Computed values

compound	system	functional	remark	-1/-2 CTL referenced to the VBM of amorphous Si3N4 [eV]
N vacancy near the interface of SiO2 on Si3N4 (model 2)	at a depth of 2.2 Å in amorphous Si3N4 from interface 2, 3-fold coordinated by Si	TASK	one site in one model; a metastable level in HSE06; the glass itself may hold the carrier; the same calculation in HSE06 missed its lab check	4.38